DFT results

rev-vdW-DF2 run on the reaction RuCl* → Ru* + Cl* on Ru(0001) (remark: this method missed its lab check) finished: forward activation barrier from the adsorbed reactant = 0.43 eV
RPBE ΔSCF on r2SCAN+rVV10 geometries run on bare, unpassivated (100) TiN, N atom (in C9H17HfN2; bonded to 2 C and Hf, and to Ti of the surface; one of 2 alike) of the adsorbed product of the step HfCp(NMe2)3 → Hf(C5H5)(NMe2)2* + NMe2*, coverage = 0.86/nm2 (remark: not checked against measurements; the program warned about the relaxation's electronic state; the product may have lower forms; the hole is probably overscreened in this small cell) finished: N 1s core-level shift relative to N bonded to 2 C and Hf in gas-phase HfCp(NMe2)3, with the work function of the adsorbate-free surface added = -1.13 eV
transition-state theory on HSE06-D3(BJ)//r2SCAN+rVV10 with a ωB97M-V cluster correction run on Si0.5Ge0.5(100) with coadsorbed OH (on every dimer Si) and H (on every dimer Ge) in an alternating-side pattern along the row, etch step (*Ge)(*GeH)(*Si)Si(OH) + HF(g) → (*Ge)(*GeH)(*Si)SiF + H2O(g) (HF replacing OH), 1.22 nm² surface cell, reaction at Si breaking its 1.66 Å bond, initial-state bond distances 1.66 Å (O), 2.36 Å (Si), 2.40 Å (Ge) and 2.47 Å (Ge) (remark: r2SCAN+rVV10 missed its lab check on barriers; one random arrangement of the alloy) finished: common logarithm of the rate in s⁻¹ per empty site for crossing the barrier from the gas at 1 Torr and 25 °C = -7.3, common logarithm of the rate in s⁻¹ per empty site for crossing the barrier from the gas at 1 Torr and 250 °C = -3.2, common logarithm of the rate in s⁻¹ per empty site for crossing the barrier from the gas at 1 Torr and 600 °C = -1.0, log10 of the rate constant in s⁻¹ for reaction from the adsorbed state at 25 °C = -7.0, log10 of the rate constant in s⁻¹ for reaction from the adsorbed state at 250 °C = 1.3, log10 of the rate constant in s⁻¹ for reaction from the adsorbed state at 600 °C = 5.6
r2SCAN ΔSCF run on ZB gallium(III) arsenide, hafnium dopant on a gallium site, charge +1, atom: As with 3 Ga at 2.48 Å and 1 Hf at 2.57 Å, 2.6 Å from the defect (remark: such values missed their lab check; one k-point can split like atoms by about 0.3 eV) finished: change in arsenic 3d binding energy from its perfect-crystal value = 0.12 eV, As 3d initial-state CLS vs. defect-free bulk = 0.05 eV, final-state term of the As 3d CLS (referenced to the defect-free bulk) = 0.07 eV
LDA on r2SCAN+rVV10 geometries run on substrate-free HfO2 film 6 cation layers thick, cut parallel to the (101) plane of the tetragonal P42/nmc crystal, 3.6 × 3.6 × 5.2 Å cell setting, adsorbate-free, 2 Hf-site Lu dopant(s) and 1 vacant O site(s) per 45 Å² cell, dopants at mid-thickness (remark: not checked against measurements; includes the doped film's leaving its phase) finished: solution energy (taking up bixbyite Lu2O3 and giving off monoclinic HfO2) = -0.344 eV per Lu, vacuum-level step change abs(ΔE_vac(doped) − ΔE_vac(undoped)) = 0.21 eV
CCSD(T)//ωB97X-D3(BJ) run on process SiH2Br2(g) + e⁻ → SiHBr2(g) + H⁺(g) + 2e⁻ (remark: not checked against measurements) finished: reaction threshold energy from thermochemistry at 0 K = 17.42 eV
LAK on r2SCAN geometries run on amorphous In-Ga-O with In:Ga = 1:2, H atom (neighbours In at 1.77 Å (which has 5 O), In at 2.10 Å (5 O); nearest O at 2.48 and 2.65 Å) at an O vacancy holding one H (charge -1; as H on metal; the missing O was bonded to 4 In; nearest metals In at 2.0 Å, In at 2.1 Å, In at 2.2 Å, In at 2.8 Å and Ga at 3.3 Å) (remark: such values missed their lab check, which had only other elements; a learned potential made the glass; metals trap two of the electrons, and in HSE06 such forms are almost never as stable as charge +1) finished: ²H NMR quadrupolar coupling parameter C_Q = 0.057 MHz, asymmetry ηQ of the quadrupole coupling tensor = 0.41
r2SCAN-D4//ωB97X-D3(BJ) run on reaction SiH2(NH2)(g) + e⁻ → SiH2(g) + NH2⁻(g) (remark: not checked against measurements) finished: reaction threshold energy from thermochemistry at 0 K = 3.11 eV
HSE06 run on baddeleyite-type hafnium dioxide, gold dopant on a hafnium site, charge 0, spin 1/2, about C1 symmetry, nucleus: Hf with 7 O at 2.07 to 2.16 Å, 2.07 Å from the atom with the most spin (remark: this charge is never the stable one; the isotropic part lacks core polarization) finished: ¹⁷⁷Hf HFC principal value Aii (lowest in magnitude) = -22.5 MHz, intermediate-magnitude principal value of the ¹⁷⁷Hf hyperfine tensor = -24.2 MHz, ¹⁷⁷Hf HFC principal value Aii (greatest in magnitude) = -24.7 MHz
optB88-vdW//r2SCAN+rVV10 run on clean (110) facet of W, reaction [C3H7O]* + Hf(NMe2)4 → NMe2* + [C3H7O]Hf(NMe2)3 (Hf(NMe2)4 = tetrakis(dimethylamido)hafnium) at a full inhibitor layer of isopropanol (bound by iPrOH → C3H7O* + ½ H2; 4.0 per nm²), less one molecule per cell,, 1.48 nm² of surface per supercell (remark: not checked against measurements) finished: reaction energy to the adsorbed products, relative to the separated reactants = -0.80 eV, net reaction energy with reactants and products at infinite separation = -0.11 eV
r2SCAN ΔSCF on r2SCAN+rVV10 geometries run on hydroxylated α-Al2O3(0001) surface with 15.3 bridging OH groups per nm², surface O atom (bonded to H and 2 Al, and to Hf of the adsorbate; donating 2 H bonds to O; level with the adsorbate-free surface's top heavy atom) beside the adsorbed product of the step O-Hf(NEtMe)3* + H2O → O-Hf(NEtMe)2(OH)* + HNEtMe (earlier: Hf(NEtMe)4 binds at O-H and loses NEtMe as HNEtMe), coverage = 0.73/nm2 (remark: its lab check passed, but had no case like this; the product may have lower forms) finished: O 1s core-electron binding energy (CEBE) from the adsorbate-free substrate's vacuum level on a scale anchored to one measured line = 535.67 eV, O 1s chemical shift referenced to the substrate's own O 1s line = 1.43 eV, initial-state term of ΔEB(O 1s) relative to the substrate line = 0.96 eV, final-state contribution to the O 1s core-level shift relative to the substrate peak = 0.47 eV
rev-vdW-DF2 run on a stack of MoSe2, MoSe2 and WSe2 (bottom to top) in AbA BaB AbA stacking, sites lettered from the bottom, anions in capitals, strained to a common lattice (remark: not checked against measurements) finished: perpendicular separation of neighbouring atomic planes across the gap between layers 1 and 2 from the bottom = 3.163 Å, perpendicular separation of neighbouring atomic planes across the gap between layers 2 and 3 from the bottom = 3.169 Å
ωB97M-V/SMD//B3LYP-D4 run on the aqueous cleavage of the Si-Si bond of Si(OH)3-SiH3 (a cluster model of silicon) by OH⁻, 2 further explicit waters, etchant at 1 mol/L, associative path (remark: this method missed its lab check) finished: gas-phase electronic energy component of the Gibbs free energy of activation at 25 °C = 26.5 kJ/mol, implicit solvation contribution to the free energy barrier at 25 °C = 15.1 kJ/mol, zero-point correction to the Gibbs free energy barrier at 25 °C = -0.9 kJ/mol, thermal enthalpy correction to ΔG‡ (excluding ZPE) at 25 °C = -3.3 kJ/mol, ΔG‡ − ΔH‡ at 25 °C (entropic term, −TΔS‡) = 8.4 kJ/mol
r2SCAN-D4//ωB97X-D3(BJ) run on gas-phase dissociative ionization e⁻ + TaCl(OEt) → Ta(OEt)⁺ + Cl + 2 e⁻ (remark: not checked against measurements; a ground state's spin is unsure) finished: reaction threshold energy from thermochemistry at 0 K = 11.83 eV
RPBE ΔSCF on r2SCAN+rVV10 geometries run on p(2×2)-O/Ir(111) (0.25 ML, fcc hollow), C atom (bonded to H and 2 C; C-C 1.36 to 1.47 Å; one of 2 alike) of intact adsorbed MgCp2, coverage = 0.98/nm2 (remark: its lab check passed, but had no case like this; partly dissociated, with a bond stretched by over 18%) finished: C 1s binding energy (referenced to the Fermi level, calibrated to one measured line) = 283.46 eV
rev-vdW-DF2 run on BBr2(a) → BBr(a) + Br(a) on the Mo(321) facet (remark: not checked against measurements) finished: ΔE_rxn (species adsorbed separately) = -1.94 eV